With GGA-PBEsol, we obtain for random substitution of nickel by aluminum in Al₃Ni₂ (space group P3̄m1) (Ni-site fraction 8%, overall site fraction 3.0/100) a d_min(Ni–Ni) of 2.66 Å, a smallest separation between any nickel atom and its nearest aluminum neighbour of 2.30 Å and a d_min(Al–Al) of 2.48 Å.